Simulation summary

PET-OMAD-S (machine-learned potential) run on CdIn2SnSb4 (Cm), ε_biax = -0.75% in the (001) plane finished: strain energy Es = 0.779 meV atom⁻¹, direction-averaged in-plane stress σip (positive for tension) = -0.505 GPa
DFT (PBE) run on HgZnSTe (Pmm2), ε_biax = +1.6% in the (001) plane finished: strain energy Es = 2.174 meV atom⁻¹, direction-averaged in-plane stress σip (positive for tension) = 0.809 GPa
DFT (PBEsol) run on LaGaAs (I-4m2), -3% equibiaxial strain in (100), other strain components zero (remark: doubtful) finished: strain energy Es = 24.47 meV atom⁻¹
MACE-MPA-0 (machine-learned potential) run on VTiSi2 (Cmmm), -1.5% uniaxial strain along [001] finished: strain energy Es = 1.522 meV atom⁻¹, uniaxial stress (+ tensile, − compressive) = -2.341 GPa